First-principles data

BaSr2Ga2Si2 (Immm), (1 0 0) slab, 10.4 Å film by r2SCAN → electronic density of states near the Fermi level (within about 0.2 eV) 0.743 states/eV per atom
Mn3Ge (Pm-3m), Pt substituting for Ge, 1 in 8 by LDA (remark: doubtful: it includes the strain energy of another functional's geometry) → substitutional energy -0.4 eV
Mo4C3 (R3m) by HSE12 → computed energy band gap 0.0 eV
vanadium, (0001)-oriented film, about 11 Å thick, with Nb for the outermost V by PBEsol → average nearest-neighbor distance 2.493 Å, thickness between the outermost atoms 10.04 Å, minimum distance d_min from a substitution site to any atom in the rest of the slab 2.502 Å
AgIn2Sn2 (I4mm), neutral missing indium atom (VIn) (next to 4 Ag, 4 In and 4 Sn), 25-atom cell, from the pure elements by GAM (remark: doubtful: it includes the strain energy of another functional's geometry) → defect formation energy 0.8 eV
Cs2TeO2F4 (C2/m), (0 1 0) slab, 6.3 Å film by PBEsol → EA 2.6 eV
ScAgCr2O8 (I-4m2) by HSE06 → computed width of the largest electronic gap close to EF 1.765 eV, computed HOMO-LUMO gap 1.765 eV
SrGe2As2 (R-3m), sheet, 3 layers by HSEsol → valence band maximum below the vacuum level 4.0 eV